First-principles data

HSE06 predicts that a vanadium-on-silicon substitution in low quartz (silicon(IV) oxide) (charge-state-specific ground-state geometry) (remark: the supercell may bias an open shell's anisotropy; not checked against measurements) has a Fermi level above EV at which the stable charge state changes between 0 and -1, for a hydrostatic volume change of -1.5% of 4.885 eV, a Fermi level above EV at which the stable charge state changes between 0 and -1, for a hydrostatic volume change of +1.5% of 4.851 eV, a CTL (0/-1) referenced to the valence band edge, -2% in-plane biaxial strain on (001) of 4.901 eV, a CTL (0/-1) referenced to the valence band edge, +2% in-plane biaxial strain on (001) of 4.818 eV, an ε(0/-1) − E_VBM for the lowest-energy orientation under [100] uniaxial stress at -1% strain of 4.868 eV and an ε(0/-1) − E_VBM for the lowest-energy orientation under [100] uniaxial stress at +1% strain of 4.843 eV.

CCSD(T)//ωB97X-D3(BJ) gives the gas-phase dissociation Ga(NMe2)2 → Ga(NMe2) + NMe2 (remark: not checked against measurements) a bond dissociation energy (BDE) at 0 K of 1.10 eV.